DFT results

- triclinic SrSbS<sub>2</sub>F [P-1], Mössbauer signal from 121Sb nuclei: r2SCAN+rVV10 average Mössbauer isomer shift (IS) referenced to InSb -4.03 mm/s
- monoclinic Pt<sub>4</sub>SrSb<sub>6</sub> [C2/c], Mössbauer signal from 121Sb nuclei: DFT-r2SCAN average Mössbauer isomer shift (IS) referenced to InSb 0.22 mm/s
- monoclinic Al<sub>2</sub>LaBa<sub>2</sub>Sb<sub>4</sub> [C2/m], Mössbauer signal from 121Sb nuclei: r2SCAN+rVV10 average Mössbauer isomer shift (IS) referenced to InSb 0.75 mm/s
- orthorhombic NiZr<sub>3</sub>Sb<sub>7</sub> [Pnma], Mössbauer signal from 121Sb nuclei: DFT-r2SCAN average Mössbauer isomer shift (IS) referenced to InSb -0.14 mm/s
- Ba2MgPd3Sb4 [P-4m2], 121Sb Mössbauer spectrum: r2SCAN+rVV10 average Mössbauer isomer shift (IS) referenced to InSb 0.33 mm/s
- Sc5Sb2 [Cmcm], 121Sb Mössbauer spectrum: DFT-r2SCAN average Mössbauer isomer shift (IS) referenced to InSb 2.03 mm/s
- trigonal Rh<sub>12</sub>Y<sub>2</sub>Sb<sub>7</sub> [P-3], Mössbauer signal from 121Sb nuclei: DFT-r2SCAN average Mössbauer isomer shift (IS) referenced to InSb 2.63 mm/s
- monoclinic KSb<sub>5</sub>S<sub>8</sub> [Pc], Mössbauer signal from 121Sb nuclei: r2SCAN+rVV10 average Mössbauer isomer shift (IS) referenced to InSb -5.13 mm/s
- CsRbCa2Sb2 [P4mm, #99], 121Sb Mössbauer effect: r2SCAN+rVV10 average Mössbauer isomer shift (IS) referenced to InSb 1.33 mm/s
- orthorhombic lanthanum diantimonide [Cmce], Mössbauer signal from 121Sb nuclei: r2SCAN+rVV10 average Mössbauer isomer shift (IS) referenced to InSb -0.50 mm/s
- tetragonal CaSb<sub>2</sub>P [P4mm], Mössbauer signal from 121Sb nuclei: r2SCAN+rVV10 average Mössbauer isomer shift (IS) referenced to InSb -1.68 mm/s
- La2IrPd3Sb4 [P-4m2], 121Sb Mössbauer spectrum: DFT-r2SCAN average Mössbauer isomer shift (IS) referenced to InSb 0.79 mm/s
- orthorhombic PdLaSb<sub>3</sub> [Pbcm], Mössbauer signal from 121Sb nuclei: r2SCAN+rVV10 average Mössbauer isomer shift (IS) referenced to InSb -0.83 mm/s
- tetragonal Pt<sub>2</sub>LaSb<sub>2</sub> [P4/nmm], Mössbauer signal from 121Sb nuclei: DFT-r2SCAN average Mössbauer isomer shift (IS) referenced to InSb 0.88 mm/s
- tetragonal Cu<sub>3</sub>PdLa<sub>2</sub>Sb<sub>4</sub> [P-4m2], Mössbauer signal from 121Sb nuclei: DFT-r2SCAN average Mössbauer isomer shift (IS) referenced to InSb 0.57 mm/s
- tetragonal Zn<sub>2</sub>ULaSb<sub>2</sub>O<sub>2</sub> [P4mm], Mössbauer signal from 121Sb nuclei: DFT-r2SCAN average Mössbauer isomer shift (IS) referenced to InSb 0.88 mm/s
- trigonal Sn<sub>2</sub>KCsSb<sub>2</sub> [P3m1], Mössbauer signal from 121Sb nuclei: r2SCAN+rVV10 average Mössbauer isomer shift (IS) referenced to InSb -0.26 mm/s
- orthorhombic VLaSb<sub>3</sub> [Pbcm], Mössbauer signal from 121Sb nuclei: r2SCAN+rVV10 average Mössbauer isomer shift (IS) referenced to InSb -0.14 mm/s
- La4FeSb2Se10 [Pbcm], 121Sb Mössbauer spectrum: r2SCAN+rVV10 average Mössbauer isomer shift (IS) referenced to InSb -4.32 mm/s
- Bi5Sb3 [Cm], 121Sb Mössbauer spectrum: r2SCAN+rVV10 average Mössbauer isomer shift (IS) referenced to InSb -2.07 mm/s
- monoclinic LiNaSb<sub>2</sub>S<sub>4</sub> [C2], Mössbauer signal from 121Sb nuclei: DFT-r2SCAN average Mössbauer isomer shift (IS) referenced to InSb -5.19 mm/s
- SrPtSb [P-6m2], 121Sb Mössbauer spectrum: r2SCAN+rVV10 average Mössbauer isomer shift (IS) referenced to InSb 1.72 mm/s
- monoclinic Th<sub>6</sub>Sb<sub>3</sub>AsP<sub>2</sub> [C2/m], Mössbauer signal from 121Sb nuclei: r2SCAN+rVV10 average Mössbauer isomer shift (IS) referenced to InSb 1.37 mm/s
- Sb5O6(PO4) [P212121], 121Sb Mössbauer spectrum: DFT-r2SCAN average Mössbauer isomer shift (IS) referenced to InSb -4.56 mm/s